Simulation summary

Within rev-vdW-DF2//r2SCAN+rVV10, the removal of one surface atom as SiF(g) on silicon (100) surface, initially bare with p(2×2) buckled dimers, with 5.1 × 10¹⁴ F atoms/cm² adsorbed (1.18 nm² supercell) (remark: not checked against measurements; an upper bound) is found to have a removal energy (at the easiest site found, with any ligands taken from the surface) of 5.45 eV.